Simulation summary

According to DFT (PBEsol), orthorhombic Hf2TiN3 (Immm, #71) ((010) in-plane biaxial strain of -1.5%) has a lattice parameter along the a axis of 3.078 angstrom, a b-axis length of 4.439 angstrom, a unit-cell edge length c of 9.213 angstrom, a density of 11.79 g/cc, a ⟨dNN⟩ of 2.158 angstrom and a minimum first-shell distance around Ti of 2.151 angstrom. According to PBE+D3, hexagonal Ge3Si3N8 (P-6, #174) ((0001) in-plane biaxial strain of -1%) has a calculated bandgap energy of 3.2 eV.